Computed values

H-terminated Si(111) (one H per surface Si atom), etch step (*Si)3Si(NH2) + H2O(g) → (*Si)2Si(NH2)(OH) + *SiH (H2O breaking the Si-Si back bond), periodic slab with a lateral area of 1.15 nm² by transition-state theory on HSE06-D3(BJ)//r2SCAN+rVV10 with a CCSD(T) cluster correction (remark: r2SCAN+rVV10 missed its lab check on barriers) → decadic logarithm of the barrier-crossing frequency per vacant site in s⁻¹ from the gas at 1 Torr and 25 °C -30.1, decadic logarithm of the barrier-crossing frequency per vacant site in s⁻¹ from the gas at 1 Torr and 250 °C -16.5, decadic logarithm of the barrier-crossing frequency per vacant site in s⁻¹ from the gas at 1 Torr and 600 °C -9.2, log10 k (k in s⁻¹, reaction from the adsorbed state, 25 °C) -24.2, log10 k (k in s⁻¹, reaction from the adsorbed state, 250 °C) -9.3
SiO₂ (amorphous, Si-CH₃ coverage 4.1 nm⁻²), etch step (*O)3Si(CH3) + HF(g) → (*O)2SiF(CH3) + *OH (HF breaking the Si-O back bond), at the Si atom initially coordinated to three O at 1.61, 1.64 and 1.66 Å and one C at 1.84 Å, breaking the 1.66 Å bond, 1.45 nm² supercell by transition-state theory on r2SCAN+rVV10 (remark: this method missed its lab check on barriers; may include the release of crowding strain; one patch of a glass that a learned potential made; one site of one small amorphous model) → decadic logarithm of the barrier-crossing frequency per vacant site in s⁻¹ from the gas at 1 Torr and 25 °C -10.2, decadic logarithm of the barrier-crossing frequency per vacant site in s⁻¹ from the gas at 1 Torr and 250 °C -4.7, decadic logarithm of the barrier-crossing frequency per vacant site in s⁻¹ from the gas at 1 Torr and 600 °C -1.7, log10 k (k in s⁻¹, reaction from the adsorbed state, 25 °C) -7.5, log10 k (k in s⁻¹, reaction from the adsorbed state, 250 °C) 0.8, log10 k (k in s⁻¹, reaction from the adsorbed state, 600 °C) 5.2